Calculated properties

ordered PbTe₀.₂₅S₀.₇₅ [Pm3̄m] by DFT (LDA) => B0 61 GPa
TiWAsP [Imm2], (0 1 0) surface plane, 9.9 Å film by DFT-PBEsol => surface energy σ 2.37 J/m2
MgSn₂SSe₂ [P3̄m1], N on the S site (N_S), 1 in 4 by DFT-r2SCAN => a-axis length 4.048 Å, c 10.11 Å, ⟨dNN⟩ (dopant site, 6-fold coordination) 2.791 Å, per-atom volume change ΔV/V0 -1.343 %
Ca₂AgGa [Amm2], (0 1 0) surface plane, 8.2 Å film by DFT-PBEsol => average nearest-neighbor distance ⟨dNN⟩ 2.852 Å, film thickness (nucleus to nucleus) 6.020 Å, smallest interatomic separation 2.589 Å